monoclinic IrPtCa2O6 (space group C2/m), gap: HSE06 | Meep, on r2SCAN with the gap of HSE06 | mask's best-focus shift between two pitches: 12.3 nm | image contrast of the mask's dense lines: 100 %
monoclinic ZrHf4N6 (space group C2/m), gap: HSE06 | an index that was given by hand (remark: with an index that was given by hand) | mask's best-focus shift between two pitches: 12.9 nm | thickness for OD 3 at 193 nm: 142 nm | image contrast of the mask's dense lines: 99.9 % | refractive index n of the film at 193 nm: 2.66 | thin-film extinction coefficient (k) at λ = 193 nm: 0.72
CaRhBi (space group Pnma), gap: HSE06 | Meep, on r2SCAN+rVV10 | mask's best-focus shift between two pitches: 6.0 nm | image contrast of the mask's dense lines: 97.0 %
orthorhombic RhSr2O3 (space group Immm), gap: own | Meep, on r2SCAN | mask's best-focus shift between two pitches: 7.7 nm | image contrast of the mask's dense lines: 99.7 %
CaF2-type cobalt disilicide, gap: HSE06 | Meep, on r2SCAN | mask's best-focus shift between two pitches: 5.4 nm | image contrast of the mask's dense lines: 94.6 %
tetragonal Nb4N3, gap: HSE06 | Meep, on r2SCAN | mask's best-focus shift between two pitches: 5.5 nm | image contrast of the mask's dense lines: 96.6 %
GaRuO4 (space group P21/c), gap: HSE06 | Meep, on r2SCAN with the gap of HSE06 | mask's best-focus shift between two pitches: 12.8 nm | image contrast of the mask's dense lines: 100 %
T′-samarium cuprate, gap: own | Meep, on r2SCAN | mask's best-focus shift between two pitches: 14.9 nm | image contrast of the mask's dense lines: 99.8 %